formula & space group & case & functional & remark & result \\
\hline
W & Im$\bar{3}$m, no. 229 & sheared along [11$\bar{1}$] on (112), cell otherwise free to relax & r2SCAN & past the first instability in r2SCAN & strain normal to the plane (at 31.5% shear strain) 5.3 %; strain normal to the plane (at 35% shear strain) 5.8 %; strain normal to the plane (at 38.5% shear strain) 6.6 %; strain normal to the plane (at 42% shear strain) 7.5 % \\
InP & F$\bar{4}$3m, no. 216 & ordered substitutional alloy with S occupying 1/8 of the P sites, In$_8$P$_7$S (F$\bar{4}$3m), uncharged cell, pure shear stress on (111) along [11$\bar{2}$], other stresses zero & r2SCAN & - & strain normal to the plane (at 21% shear strain) 0.4 %; strain normal to the plane (at 24.5% shear strain) 0.1 %; strain normal to the plane (at 28% shear strain) -0.3 %; strain normal to the plane (at 31.5% shear strain) -0.7 %; strain normal to the plane (at 35% shear strain) -1.2 %; strain normal to the plane (at 38.5% shear strain) -1.8 % \\
Ru & P6$_3$/mmc, no. 194 & (0001)[1$\bar{1}$00] shear superimposed on a constant hydrostatic tensile stress of 2 GPa, other stress components relaxed, stress and strain relative to the hydrostatic state & r2SCAN & - & strain normal to the plane (at 1.4% shear strain) 0.0 %; strain normal to the plane (at 3.5% shear strain) 0.1 %; strain normal to the plane (at 7% shear strain) 0.4 %; strain normal to the plane (at 10.5% shear strain) 0.9 %; strain normal to the plane (at 12.2% shear strain) 1.1 %; strain normal to the plane (at 14% shear strain) 1.4 % \\
CoSi2 & Fm-3m & fluorite-type structure, under a constant hydrostatic pressure of 8 GPa, in shear on (001) along [110], other stresses relaxed, stress and strain counted from the hydrostatic state & r2SCAN & - & strain normal to the plane (at 1.4% shear strain) 0.0 %; strain normal to the plane (at 3.5% shear strain) -0.1 %; strain normal to the plane (at 7% shear strain) -0.4 %; strain normal to the plane (at 10.5% shear strain) -1.0 % \\